DFT results

PbN3Br (space group Pnma), (010) surface, 4.2 Å film by HSE => theoretical electronic band gap 3.90 eV
Ir1 Rh1 W2, (110) slab, approx. thickness 8 Å, Ni instead of the outermost Rh by HSE => theoretical electronic band gap 0.00 eV
hexagonal La1 Ni3 Si2 (space group P63/mmc) by HSE => theoretical electronic band gap 0.00 eV
rhombohedral carborundum (SiC) (space group R3m), two-dimensional structure, 2-layer slab by HSE => theoretical electronic band gap 2.86 eV; vs experiment: bulk SiC (4H, P63mc): band gap 3.2 eV (300 K)
orthorhombic Ag3 Cl4 F2 (space group Imm2) by r2SCAN+D4 => theoretical electronic band gap 0.00 eV
vacancy-ordered double perovskite rubidium hexabromopalladate(IV), (110) slab, 10.9 Å thick by HSE => theoretical electronic band gap 1.71 eV
monoclinic Ba1 Ga5 Ir1 Rh1 (space group C2/m) by GGA-PBEsol => theoretical electronic band gap 0.00 eV
orthorhombic NaCN4H3O (space group Pmma) by GW (G₀W₀@r2SCAN) => theoretical electronic band gap 8.33 eV